DFT results

tetragonal ZrTiAl6 [I4mm], m/n superlattice, m = 1, n = 1; LDA; density of states within about 0.4 eV of the Fermi level 0.326 states/eV per atom; shear modulus (Hill average) 92.57 GPa; Young's modulus (Hill average) 218.5 GPa; highest zone-centre vibration of the computed cell 355.6 cm⁻¹; Poisson's ratio (Hill average) 0.180; longitudinal speed of sound in a polycrystal 7.726 km/s
CoNiSi [Pnma]; r²SCAN; density of states within about 0.4 eV of the Fermi level 0.766 states/eV per atom